Simulation summary

- Ga1 N1 Zr6 (space group R-3): r2SCAN D(E) averaged from about 0.2 eV below to about 0.2 eV above E_F 0.831 states/eV per atom
- Mg1 Zn1 Zr1 (space group P4/nmm): PBEsol bulk modulus 70 GPa